Computed values

formula, symmetry, case, method, result, experiment
TiVC2, R-3m, -, WC, density of states within about 0.2 eV of the Fermi energy 0.412 states/eV per atom; mean Fermi velocity ⟨vF⟩ 4.157 10⁵ m/s, -
ScGd, Pm-3m, keeping the AgGd lattice, DFT-PBEsol, density of states within about 0.2 eV of the Fermi energy 1.278 states/eV per atom; mean Fermi velocity ⟨vF⟩ 3.490 10⁵ m/s; spin polarization around the Fermi energy 5.66 %; highest spin moment of any atom 7.069 μ_B, -
VIrSi2, Pmc21, -3% biaxial strain in the (001) plane, DFT-r2SCAN, density of states within about 0.2 eV of the Fermi energy 0.449 states/eV per atom; ΔE vs. the undeformed cell 24.16 meV per atom; average in-plane stress (tensile positive) -9.643 GPa, -
FeTe, P63/mmc, -, LAK, density of states within about 0.2 eV of the Fermi energy 1.073 states/eV per atom; mean Fermi velocity ⟨vF⟩ 2.562 10⁵ m/s; spin polarization around the Fermi energy -60.19 %; highest spin moment of any atom 3.164 μ_B, "FeTe (P4/nmm): ordered moment = 2.3 μB (for Fe, approximate)"
Sn4SiGe3, P3m1, -, PBE+rVV10L, density of states within about 0.2 eV of the Fermi energy 0.119 states/eV per atom, -
rock-salt VC, -, P = 10 GPa, DFT-PBEsol, density of states within about 0.2 eV of the Fermi energy 0.519 states/eV per atom; mean Fermi velocity ⟨vF⟩ 4.973 10⁵ m/s, -
YTe, P-6m2, -, DFT-PBE, density of states within about 0.2 eV of the Fermi energy 1.356 states/eV per atom; mean Fermi velocity ⟨vF⟩ 2.670 10⁵ m/s, -
B2 TiNi, Pm-3m, P = 9 GPa, DFT (LDA), density of states within about 0.2 eV of the Fermi energy 1.288 states/eV per atom; mean Fermi velocity ⟨vF⟩ 3.702 10⁵ m/s, -